Calculated properties

## PtCl2(CO)2 adsorbed on Si-terminated PtSi(011) (axes b < a < c) precovered with 17.7 Pt per nm², 1.58 nm² cell
rev-vdW-DF2 results
remark: the surface itself rearranges; an adsorbed state may be short-lived
shortest bond from adsorbate Pt to surface Pt: 2.74 Å
shortest C-Pt distance (adsorbate C, surface Pt): 1.93 Å
shortest Cl-Pt distance (adsorbate Cl, surface Pt): 2.40 Å
longest platinum-carbon bond length in the adsorbate: 2.10 Å
d(C–O) in the adsorbate: 1.17 Å
longest platinum-chlorine bond length in the adsorbate: 2.43 Å